DFT results

Task: estimate the DFT-PBE result for VPd3 (Fmmm).
Answer: electronic DOS in a window of about ±0.4 eV centered on the Fermi energy 0.892 states/eV per atom and largest atomic spin magnetic moment 1.096 μB